DFT results

A Sn_P center (site 2 of 3) in orthorhombic In₄Al₂P₃As₃ (Pmm2, orthorhombic) (1 in every 6 substituted) was studied in DFT-LDA (remark: doubtful: it includes the strain energy of another functional's geometry), where its substitution energy equals 1.85 eV.
Within HSE, P substituting for S (site 1 of 2) in PbSnSSe (Cm) (1 in 9) (remark: doubtful) is found to have a substitution energy of 1.46 eV.
Sn substituting for Te in CuAlTe2 (I-42d) (1 in 16) was studied in SG4, where its substitution energy equals 1.86 eV.
Within DFT-LDA, a Sr_Mg center in orthorhombic Mg₂RuH₄ (Cmcm, orthorhombic) (1 in every 16 substituted) (remark: doubtful: it includes the strain energy of another functional's geometry) is found to have a substitution energy of 0.29 eV.
Within r²SCAN, a Zr_Ta center in tetragonal TaMo₃ (P4/nmm, tetragonal) (1 in every 8 substituted) is found to have a substitution energy of 0.47 eV.
Cd substituting for Al in Ag4Cu3Al (P3m1) (1 in 4) was studied in GGA-PBEsol, where its substitution energy equals 0.47 eV.
Within r²SCAN, a Hf_Ti center (8-fold site) in hexagonal Ti₅NiSb₃ (P6₃/mcm, hexagonal) (1 in every 20 substituted) is found to have a substitution energy of 0.32 eV.
Within PET-OMat-S (machine-learned potential), a Li_Ga center in hexagonal BaZnGa (P6̄m2, hexagonal) (1 in every 8 substituted) is found to have a substitution energy of 0.76 eV.
Within optB86b-vdW, a Se_Te center (site 1 of 2) in triclinic ordered SnS₁.₅Te₀.₅ (P1, triclinic) (1 in every 4 substituted) (remark: doubtful: it includes the strain energy of another functional's geometry) is found to have a substitution energy of -0.48 eV.
Within HSE, Be substituting for Ir in MoIr3 (P63/mmc) (1 in 18) is found to have a substitution energy of 0.50 eV.
A Pb_In center in monoclinic SrLa₂InN (P2/m, monoclinic) (1 in every 6 substituted) was studied in GGA-PBEsol, where its substitution energy equals -0.70 eV.
Within GGA-PBEsol, a Hf_Nb center (next to 13 Nb and 1 Pd) in tetragonal Nb₂Pd (P4/nmm, tetragonal) (1 in every 16 substituted) is found to have a substitution energy of 0.30 eV.
Ga substituting for Zn in Zr3Pd3Zn2Al (Cm) (1 in 12) was studied in BEEF-vdW (remark: doubtful: it includes the strain energy of another functional's geometry), where its substitution energy equals -0.53 eV.
Within vdW-DF-cx, an Au_Pt center (next to 8 Pt and 4 Y) in tetragonal YCrPt₆ (P4/mmm, tetragonal) (1 in every 24 substituted) (remark: doubtful: it includes the strain energy of another functional's geometry) is found to have a substitution energy of 0.40 eV.
Within GGA-PBEsol, an Al_Sn center (next to 4 S and 2 Te) in monoclinic Sn₃PtS₆Te₂ (Cm, monoclinic) (1 in every 12 substituted) is found to have a substitution energy of -1.07 eV.
Within r²SCAN, a Zr_La center in trigonal La₂Zn₃Al₆ (P31m, trigonal) (1 in every 6 substituted) is found to have a substitution energy of 1.37 eV.